DFT-r2SCAN run on amorphous GaZnO_x (Ga/Zn = 1/5), O atom (bonded to 4 Zn; 3.35 Å from the defect) at an O vacancy (charge 0; the missing O was bonded to 4 Zn; nearest metals Zn at 1.6 Å, Zn at 1.7 Å, Zn at 1.7 Å, Zn at 2.0 Å and Zn at 3.1 Å) (remark: such values missed their lab check; a learned potential made the glass) finished: quadrupole coupling C_Q of ¹⁷O = 2.64 MHz, field-gradient asymmetry η = 0.43
DFT-r2SCAN run on a-In₂O₃, O atom (bonded to 4 In; 2.96 Å from the defect) at interstitial H (charge -1; as H on metal; nearest metals In at 1.9 Å, In at 2.0 Å, In at 2.8 Å, In at 3.0 Å and In at 3.3 Å) (remark: such values missed their lab check; a learned potential made the glass; usually not the lowest form at this charge) finished: quadrupole coupling C_Q of ¹⁷O = 2.86 MHz, field-gradient asymmetry η = 0.33
r2SCAN molecular dynamics run on reconstructed a-Al₂O₃ surface with OH, where F has displaced OH at 5.4 per square nanometre, recoil ejection of AlF from the surface, outward-normal kick to the whole AlF group incl. shared ligands, 3 Al-O and 1 F-Al bonds to the surface, Al 2.24 Å below the highest atom, 1.11 nm² cell, 0 K, one trajectory, 21.57 eV recoil, departing fragment = kicked atoms plus ligands that stayed on them, minus any that broke away (remark: a learned potential made the glass) finished: magnetic moment within the departing fragment's atomic spheres (at 52.05 fs) = 0.00 μB, magnetic moment within the departing fragment's atomic spheres (at 75.19 fs) = 0.00 μB
r2SCAN on HSE06 geometries run on wurtzite aluminum nitride, S dopant on a N site next to a B dopant on an Al site, charge 0, spin 1/2, about Cs symmetry, nucleus: Al with 4 N at 1.86 to 1.90 Å, 4.81 Å from the atom with the most spin, mean of 2 alike (remark: this charge is never the stable one) finished: quadrupole coupling eQVzz/h of ²⁷Al = 2.23 MHz, net spin on the atom (in its Voronoi cell) = 0.006 electrons
r2SCAN ΔSCF on r2SCAN+rVV10 geometries run on HfO₂(001) (monoclinic, clean surface), surface Hf atom (bonded to 5 O, and to O of the adsorbate; 0.8 Å below the adsorbate-free surface's top heavy atom; one of 2 alike) beside intact adsorbed O3, areal coverage of 0.95 per square nanometer (remark: its lab check passed, but had no case like this; the surface is metastable, as it has a lower form; its calibration, in a metal, may not carry over; at best metastable, as a reacted form is lower; a bond of the surface opens; less sure for a transition metal in a compound) finished: core-level Hf 4f7/2 binding energy (from the vacuum level of the adsorbate-free surface, calibrated to one measured line) = 22.12 eV
r2SCAN+rVV10 on rev-vdW-DF2 geometries run on clean Co(0001) single-crystal surface, ordered monolayer of the phosphonic acid C18H39O3P (R-PO(OH)2 → RPO3* + H2, R = octadecyl), surface density 3.17 molecules per nm², 1 in each cell (remark: this kind of calculation missed its lab check; such changes were mostly too negative) finished: change in work function on coating = -1.52 eV
DFT-r2SCAN run on amorphous Ga-Zn oxide (Ga:Zn = 5:1), Ga atom (bonded to 4 O at 1.83 to 1.98 Å), defect-free, quenched sample 8 (remark: such values missed their lab check; a learned potential made the glass) finished: quadrupole coupling C_Q of ⁷¹Ga = -26.0 MHz, field-gradient asymmetry η = 0.72
HSE06-D3(BJ) on r2SCAN+rVV10 geometries run on bilayer of GaSe-type GaInS2 (S-In-Ga-S from the bottom) on SnSe2 midway between AbC AccA and AbC BaaB stacking, bottom-up stacking notation, uppercase anions, strained into a commensurate 1×1 cell (remark: not checked against measurements) finished: electrostatic potential step (vacuum above minus below) = 348.4 mV
r2SCAN+rVV10 run on fluorinated anatase TiO2(101), with 5.2 terminal F and 5.2 bridging F per nm², after adsorbing 5.2 HF per nm², removal of one surface atom as H2O(g), 1.16 nm² cell (remark: not checked against measurements; a rebuilt layer, which a real surface needn't reach; an upper bound) finished: removal energy (at the easiest site found, with any ligands taken from the surface) = 2.84 eV
DFT-HSE06 run on wurtzite GaN (P63mc), Mn on Ga's site next to a vacancy of N, charge -1, spin 2, about C1 symmetry, nucleus: N with 4 Ga at 1.94 to 1.95 Å, 4.31 Å from the atom with the most spin (remark: may be spin-contaminated) finished: principal ¹⁴N hyperfine value (smallest in size) = -3.16 MHz, principal ¹⁴N hyperfine value (middle in size) = -3.18 MHz, principal ¹⁴N hyperfine value (largest in size) = -3.97 MHz, core-polarization part of the isotropic ¹⁴N hyperfine coupling = 0.29 MHz
DFT-r2SCAN run on hexagonal lanthanum oxide (#164), H interstitial defect next to a Sr dopant on a La site, q = 0 (remark: such values missed their lab check) finished: initial-state O 1s binding-energy shift from the perfect crystal (one atom 1.9 Å from the defect's centre, the lower in value of 2 sorts there) = -0.03 eV, initial-state O 1s binding-energy shift from the perfect crystal (one atom 1.9 Å from the defect's centre, the higher in value of 2 sorts there) = 1.78 eV, initial-state O 1s binding-energy shift from the perfect crystal (one atom 2.4 Å from the defect's centre) = -0.17 eV, initial-state O 1s binding-energy shift from the perfect crystal (one atom 3.0 Å from the defect's centre) = -0.08 eV, initial-state O 1s binding-energy shift from the perfect crystal (one atom 3.1 Å from the defect's centre) = -0.14 eV, initial-state O 1s binding-energy shift from the perfect crystal (one atom 3.3 Å from the defect's centre) = -0.07 eV
optB88-vdW//rev-vdW-DF2 run on surface reaction CH₃N(CH)CH_ads → CH₃NCH_ads + CH_ads at the Al/Ru-terminated (110) surface of RuAl (remark: the same calculation in rev-vdW-DF2 missed its lab check) finished: activation barrier from the adsorbed reactant = 0.53 eV
r2SCAN+rVV10 run on Si(100)-(2×1), with one H on each dimer atom, reaction Si-H* + BEt3 → Si-BEt2* + C2H6 (ligand exchange on a hydrogen-ended surface), 1.18 nm² cell finished: H-C distance at the transition state (a bond that the reaction forms) = 1.45 Å, B-Si distance at the transition state (a bond that the reaction forms) = 2.21 Å, Si-H distance at the transition state (a bond that the reaction breaks) = 1.90 Å, B-C distance at the transition state (a bond that the reaction breaks) = 1.82 Å, lower bound on the transition state's imaginary frequency = 885 cm-1
ωB97X-D3(BJ) run on gas-phase formation of Sc(C₂H₅)₃ and Zn(C₂H₅)Br from Sc(C₂H₅)₂Br and Zn(C₂H₅)₂ via ligand exchange finished: reaction entropy at 298 K and 1 bar = -1.4 J/(mol K), zero-point contribution to the reaction enthalpy = -3.6 kJ/mol
DFT-HSE06 run on monoclinic gallium oxide, W dopant on a Ga site, charge +1, spin 1, on the Ga site with 6 O at a mean 2.00 Å, about C1 symmetry, nucleus: Ga with 4 O at 1.82 to 1.86 Å, 3.41 Å from the atom with the most spin finished: quadrupole coupling eQVzz/h of ⁶⁹Ga = -22.7 MHz, field-gradient asymmetry η = 0.88, net spin on the atom (in its Voronoi cell) = 0.006 electrons, net s spin on the atom (in its PAW sphere) = 0.003 electrons, net p spin on the atom (in its PAW sphere) = 0.004 electrons, net d spin on the atom (in its PAW sphere) = 0.001 electrons
r2SCAN+rVV10 run on O/Nb(110) with 26.1 O atoms nm⁻² adsorbed on the originally clean surface, in-plane supercell area: 0.92 nm2 (remark: a rebuilt layer, which a real surface needn't reach) finished: mean Bader charge before the modification (surface Nb bonded to 3 O of the added atoms) = 0.10 e, mean Bader charge after the modification (surface Nb bonded to 3 O of the added atoms) = 0.70 e, mean length of the intact back bonds to Nb before the modification (surface Nb bonded to 3 O of the added atoms) = 2.838 Å, mean length of the intact back bonds to Nb after the modification (surface Nb bonded to 3 O of the added atoms) = 2.990 Å
r2SCAN+rVV10 run on H–Ge(100)(2×1) with one Ge–H bond per dimer atom, F atom (bonded to Ge of the surface) of reacted NF3 (split into F2N (on Ge) and F (on Ge)), areal coverage of 0.78 per square nanometer (remark: other products may be lower) finished: bond length F-Ge (to the surface) = 1.77 Å, height above the adsorbate-free surface's top heavy atom = 0.8 Å
HSE06 + transition-state theory with a kT/h prefactor run on a Ge dangling bond (backed by three Ge) near the interface of GeO2 on Ge(001), 1.5 Å into the Ge from interface 2, total charge 0, reaction: Ge-H + H′2 → Ge-H′ + HH′ (remark: one path at one site in one model; more than one step, with one saddle converged; not checked against measurements) finished: log10 of the zero-point-corrected forward rate per second (at 125 °C) = -11.1, log10 of the zero-point-corrected forward rate per second (at 400 °C) = -1.0, log10 of the zero-point-corrected reverse rate per second (at 125 °C) = -10.9, log10 of the zero-point-corrected reverse rate per second (at 400 °C) = -0.9
DFT-r2SCAN run on amorphous GaZnO_x (Ga/Zn = 1/1), Zn atom (neighbours O at 1.89, 1.92, 2.06 and 2.48 Å; nearest metal Ga at 2.90 Å; 3.07 Å from the defect) at an O vacancy (charge +2; the missing O was bonded to 1 Ga and 3 Zn; nearest metals Ga at 2.2 Å, Zn at 2.7 Å, Zn at 2.8 Å, Zn at 2.8 Å and Zn at 3.1 Å) (remark: such values missed their lab check; a learned potential made the glass; includes a lasting rearrangement of the glass) finished: quadrupole coupling C_Q of ⁶⁷Zn = 34.4 MHz, field-gradient asymmetry η = 0.84
r2SCAN+rVV10 run on porous OSG (SiCOH) network of composition Si₂₇C₁₈O₄₅H₅₄ with three Si atoms for every two methyl groups, reaction Si-O + H2S → Si-SH + H-O of one molecule with one Si-O bond, averaged over 3 representative bonds (remark: barely checked against measurements; the glass is a bond-switching model; probably about 0.2 eV too low, to judge by coupled cluster on molecules) finished: transition-state energy (relative to the free gas and the empty glass) = 1.85 eV, activation barrier (from the molecule's lowest state beside the bond) = 2.20 eV
r2SCAN+rVV10 run on H-terminated GaP(001)-(2×2), neutral S atom on P's site, one hydrogen atom per dimer, 1.18 nm² surface cell (remark: this method missed its lab check; includes a rearrangement of the surface) finished: segregation energy from the ninth atomic layer to the top atomic layer (a covered site) (negative if favourable) = -0.64 eV, segregation energy from the ninth atomic layer to the top atomic layer (a threefold site next to one anion) (negative if favourable) = -1.00 eV, segregation energy from the ninth atomic layer to the third atomic layer (negative if favourable) = -0.30 eV, segregation energy from the ninth atomic layer to the fifth atomic layer (negative if favourable) = -0.06 eV
rev-vdW-DF2 run on Ir(100)-adsorbed Ir(CH₃C(O)CHC(CH₂)O)(C₂H₄)₂ (remark: this method missed its lab check; a bond is so stretched that an adsorbate may be little more than its pieces) finished: formation energy (against Ir(s), CH4(g), H2O(g) and H2(g)) = 6.71 eV
DFT-HSE06 run on an N vacancy near the interface of pseudomorphic Al0.5Ga0.5N on GaN(0001), 4.1 Å into the Al0.5Ga0.5N from interface 2, the N face, (000-1), of GaN against Al0.5Ga0.5N, at a site bonded to 2 Al + 2 Ga (remark: one site in one model; this method missed its lab check) finished: transition level above valence band of Al0.5Ga0.5N (+1/0) = 3.54 eV, transition level below conduction band of Al0.5Ga0.5N (+1/0) = 0.61 eV
r2SCAN molecular dynamics run on Si0.5Ge0.5(100)-(2×1), with one H on each dimer atom, then modified (added O: 1.6 per nm²), recoil ejection of SiO2 from the surface, kick along the outward normal to the group SiO2 as a whole with ligands that it shared with its neighbours, which has 1 Si-Si, 1 Si-Ge and 2 O-Si bonds to the surface and whose Si lies 2.70 Å below the highest atom, 1.22 nm² cell at 0 K (remark: not checked against measurements) finished: outward kinetic energy left to the SiO once it has escaped (estimated after a recoil of 13.35 eV) = 0.30 eV, outward kinetic energy left to the SiO once it has escaped (estimated after a recoil of 14.08 eV) = 1.56 eV, outward kinetic energy left to the SiO once it has escaped (estimated after a recoil of 16.57 eV) = 3.52 eV